Crystal, Symmetry, System, Functional, Remark, Result
Fe3Ir, "P4/mmm, #123", +2.4% biaxial strain parallel to (001), PET-OMat-S (machine-learned potential), -, E(ε) − E(0) 10.65 meV per atom; ⟨σ_∥⟩ (tension positive) 5.482 GPa
In4Ga2Se5S, P3m1, "+2.4% uniaxial strain along [1-100], other dimensions held", rev-vdW-DF2, -, E(ε) − E(0) 3.234 meV per atom; longitudinal stress in uniaxial tension (+) or compression (−) 1.600 GPa
CuSnSb2, "I-42d, #122", +0.75% biaxial strain parallel to (001), SevenNet-l3i5 (machine-learned potential), -, E(ε) − E(0) 0.379 meV per atom; ⟨σ_∥⟩ (tension positive) 0.271 GPa
B4N2PSb, "Cm, #8", -1% biaxial strain parallel to (100), rev-vdW-DF2, doubtful, E(ε) − E(0) 2.711 meV per atom
tetragonal YSi2, -, +0.5% biaxial strain parallel to (110), SevenNet-l3i5 (machine-learned potential), -, E(ε) − E(0) 0.378 meV per atom; ⟨σ_∥⟩ (tension positive) 0.621 GPa
B6NP5, "Pmm2, #25", "(001) biaxial strain, ε_∥ = +3%, ε_⊥ = 0", PET-MAD-S 1.6 (machine-learned potential), -, E(ε) − E(0) 25.54 meV per atom; ⟨σ_∥⟩ (tension positive) 12.01 GPa
LuScSi, "I4/mmm, #139", -1% biaxial strain parallel to (001), CHGNet 0.3.0 (machine-learned potential), -, E(ε) − E(0) 1.343 meV per atom; ⟨σ_∥⟩ (tension positive) -0.985 GPa
Sc4TiCd5, "P4/mmm, #123", -0.5% biaxial strain parallel to (110), PET-OMat-S (machine-learned potential), -, E(ε) − E(0) 0.517 meV per atom; ⟨σ_∥⟩ (tension positive) -0.768 GPa
C5H8F4N2O, "C2/c, #15", -0.75% biaxial strain parallel to (001), rVV10, -, E(ε) − E(0) 0.074 meV per atom; ⟨σ_∥⟩ (tension positive) -0.168 GPa
CdTl4P4Se, "R3m, #160", +2.4% uniaxial strain parallel to [1-100], r²SCAN, -, E(ε) − E(0) 3.246 meV per atom; longitudinal stress in uniaxial tension (+) or compression (−) 1.629 GPa
SiC2N4, "Pn-3m, #224", +1% biaxial strain parallel to (001), WC, -, E(ε) − E(0) -0.115 meV per atom; ⟨σ_∥⟩ (tension positive) -0.089 GPa
CuCo2Al3, "I4/mmm, #139", +6.75% [100]/[001] shear strain, PET-OMAD-S (machine-learned potential), -, E(ε) − E(0) 21.32 meV per atom; shear stress 8.652 GPa
AlBN2, "P-4m2, #115", -3% biaxial strain parallel to (110), GGA-PBEsol, -, E(ε) − E(0) 23.54 meV per atom; ⟨σ_∥⟩ (tension positive) -16.12 GPa
LuMn6Se8, "Fm-3m, #225", +1% uniaxial strain parallel to [111], PET-OMat-S (machine-learned potential), not the ground state, E(ε) − E(0) 0.284 meV per atom; longitudinal stress in uniaxial tension (+) or compression (−) 0.301 GPa
CoPt2Ni9, "P-3m1, #164", +1% biaxial strain parallel to (0001), EAM (force field), -, E(ε) − E(0) 2.569 meV per atom; ⟨σ_∥⟩ (tension positive) 3.568 GPa
Fe4PtNi, "P6/mmm, #191", +1% biaxial strain parallel to (0001), EAM (force field), -, E(ε) − E(0) 3.036 meV per atom; ⟨σ_∥⟩ (tension positive) 4.130 GPa
CuCo5, "Cmmm, #65", "(100) biaxial strain, ε_∥ = +2.25%, ε_⊥ = 0", MEAM (force field), -, E(ε) − E(0) 13.11 meV per atom; ⟨σ_∥⟩ (tension positive) 6.489 GPa
BaAgBi, "P63/mmc, #194", -3% biaxial strain parallel to (11-20), MACE-MPA-0 (machine-learned potential), -, E(ε) − E(0) 11.60 meV per atom; ⟨σ_∥⟩ (tension positive) -1.959 GPa
Pb5SnS5Se, "Pm, #6", "uniaxial [100] strain of +2%, laterally clamped", MS-PBEl, -, E(ε) − E(0) 1.618 meV per atom; longitudinal stress in uniaxial tension (+) or compression (−) 0.816 GPa
ordered In0.3Ga0.1Al0.6As0.6Sb0.4, "C2, #5", +2% uniaxial strain parallel to [100], PET-OMAD-S (machine-learned potential), -, E(ε) − E(0) 1.805 meV per atom; longitudinal stress in uniaxial tension (+) or compression (−) 1.081 GPa
CH8N4O4Te, P-1, "+2% biaxial strain in the (100) plane, other dimensions held", SevenNet-0+D3(BJ) (machine-learned potential), -, E(ε) − E(0) 1.073 meV per atom; ⟨σ_∥⟩ (tension positive) 0.858 GPa
MnAl12, "Im-3, #204", -1.5% uniaxial strain parallel to [111], MACE-MPA-0 (machine-learned potential), -, E(ε) − E(0) 1.402 meV per atom; longitudinal stress in uniaxial tension (+) or compression (−) -1.928 GPa
β-cristobalite SiO2, "I-42d, #122", +4.5% [100]/[001] shear strain, CHGNet 0.3.0 (machine-learned potential), -, E(ε) − E(0) 1.731 meV per atom; shear stress 0.947 GPa
ordered Ba0.5Sr0.5TiO3, "P4mm, #99", +1.6% biaxial strain parallel to (001), PET-MAD-S 1.6 (machine-learned potential), -, E(ε) − E(0) 6.142 meV per atom; ⟨σ_∥⟩ (tension positive) 4.825 GPa